{"compound": "m-HfO₂", "system": "P substituting for O, on the O site with 3 Hf neighbours at a mean 2.08 Å, net spin 1 μB at charge +6 and 0 μB at charge +5, in a metastable form at charge +5", "method": "DD-r2SCAN", "remark": "it has rearranged away from the named sites; one charge is never the lowest (negative U); an unsure charge correction; one vibration describes it poorly; the host also self-traps holes; such barriers missed their lab check, and real ones can be far lower", "classical hole capture barrier at charge +5 from the configuration coordinate diagram [eV]": 0.04, "Marcus barrier for valence-band hole capture by the +5 charge state [eV]": 0.02}